{"formula": "tetragonal Al5Mn6Si6", "sg": "I4/mmm", "xc": "r2SCAN+rVV10", "magnetic moment [μ_B/atom]": 0.05}